DFT results

When a (110) slab of Au1 Lu1 Ni4 (F-43m, no. 216) (a half-occupied layer of Ni termination above LuNi2Au) is calculated with r2SCAN, the surface energy per unit area is 2.03 J m-2.
We ran r2SCAN on a (101) slab of Al1 Cu3 (I4/mmm, no. 139) (a half-occupied layer of Cu termination above Cu and Al) and found that its surface energy per unit area is 1.88 J m-2.
When a (101) slab of F5 K2 Ti1 (Pnma, no. 62) (2 K termination above KF2) is calculated with r2SCAN+U, the surface energy per unit area is 0.31 J m-2.
When the (001) surface of Ba3CaSb2O9 (C2/c) (ending in half a plane of Ca over O) is calculated with r2SCAN, the surface energy per unit area is 1.09 J m-2.
We ran r2SCAN on a (012) slab of Ba1 O9 Ti4 (Pmmn, no. 59) (O termination above Ba (out of BaTi2O), TiO3, Ti, O, O, O, O, Ti2O (out of BaTi2O) and O) and found that its surface energy per unit area is 0.83 J m-2.
When a (111) slab of Ca1 Ga4 O7 (C2/c, no. 15) (Ca termination above Ga) is calculated with r2SCAN, the surface energy per unit area is 1.17 J m-2.
When a (011) slab of Ba1 Mg2 O3 (Immm, no. 71) (a half-occupied layer of Ba termination above O) is calculated with r2SCAN, the surface energy per unit area is 1.02 J m-2.
When a (110) slab of high-temperature clinoenstatite (MgSiO3) (O termination above Mg) is calculated with r2SCAN, the surface energy per unit area is 1.07 J m-2.
We ran r2SCAN+U on a (001) slab of Co1 O10 P2 V2 (P21/c, no. 14) (O (out of O2P) termination above O, V, O, OP (out of O2P) and O) and found that its surface energy per unit area is 1.34 J m-2.
When the (100) surface of Tm2Pt (Pnma) (ending in Tm over Tm and Pt) is calculated with r2SCAN, the surface energy per unit area is 1.37 J m-2.
We ran r2SCAN on a (131) slab of B3 Nb2 (Cmcm, no. 63) (B termination above B and Nb) and found that its surface energy per unit area is 2.56 J m-2.
When the (001) surface of Ca4O(PO4)2 (P21) (ending in half a plane of Ca2O6 over O) is calculated with r2SCAN, the surface energy per unit area is 0.74 J m-2.
We ran r2SCAN+rVV10 on a (010) slab of ordered SrTe0.75S0.25 (P2/c, no. 13) (2 Te termination above 2 Sr) and found that its surface energy per unit area is 0.74 J m-2.
When a (010) slab of La1 N3 Nb2 (Immm, no. 71) (La1 N3 Nb2 termination above La1 N3 Nb2) is calculated with r2SCAN, the surface energy per unit area is 1.50 J m-2.
We ran r2SCAN on a (310) slab of Bi2 O5 Ti1 (Cmc21, no. 36) (O termination above O) and found that its surface energy per unit area is 0.61 J m-2.
We ran r2SCAN on a (001) slab of Cu1 Ni1 (Pmmn, no. 59) (Cu termination above Ni) and found that its surface energy per unit area is 1.95 J m-2.
When a (2-1-11) slab of Mn2 Na14 O9 (P-3, no. 147) (Na termination above Na and Na3Mn) is calculated with r2SCAN+U, the surface energy per unit area is 0.49 J m-2.
We ran r2SCAN on a (10-12) slab of Bi1 O6 Sb1 Ti1 (P-31c, no. 163) (2 O termination above 2 O and TiSb) and found that its surface energy per unit area is 0.79 J m-2.
When a (100) slab of Ir3 Y5 (P4/ncc, no. 130) (Y termination above Ir) is calculated with r2SCAN, the surface energy per unit area is 1.30 J m-2.
When a (131) slab of Ni1 Rh3 V2 (Cmmm, no. 65) (Ni1 Rh3 V2 termination above Ni1 Rh3 V2) is calculated with r2SCAN, the surface energy per unit area is 2.29 J m-2.
When a (011) slab of Ca2 Sr1 Zn4 (Immm, no. 71) (a half-occupied layer of Sr termination above Zn) is calculated with r2SCAN, the surface energy per unit area is 0.83 J m-2.
We ran r2SCAN on a (010) slab of Cu1 Dy2 O14 S2 Te2 (P-1, no. 2) (O termination above O and Te) and found that its surface energy per unit area is 0.36 J m-2.
We ran r2SCAN on a (110) slab of Cu2 Y3 (Cmmm, no. 65) (Y termination above Cu) and found that its surface energy per unit area is 1.28 J m-2.
When the (001) surface of LaPdSn2 (Cmcm) (ending in LaPdSn2 over LaPdSn2) is calculated with r2SCAN, the surface energy per unit area is 0.83 J m-2.